Task: estimate the HSE06 result for Pd_{Sn} in rutile stannic oxide (P4_2/mnm) (total magnetization (μB): 1 for q = +1, 0 for q = 0) (remark: such values missed their lab check).
Answer: relaxation energy (charge +1, from the geometry of charge 0) 0.68 eV, Huang Rhys factor (charge +1, from the geometry of charge 0) 18, effective phonon energy (charge +1, along the +1/0 configuration coordinate) 28 meV, relaxation energy (charge 0, from the geometry of charge +1) 0.97 eV, Huang Rhys factor (charge 0, from the geometry of charge +1) 23 and effective phonon energy (charge 0, along the +1/0 configuration coordinate) 35 meV

Task: estimate the HSE06 result for Si_{i} in diamond cubic elemental silicon (Fd-3m) (total magnetic moment 1 μB for q = +1 and 0 μB for q = 0, metastable configuration at q = 0) (remark: one charge is never the lowest (negative U); such values missed their lab check).
Answer: relaxation energy (charge +1, from the geometry of charge 0) 0.43 eV and relaxation energy (charge 0, from the geometry of charge +1) 0.20 eV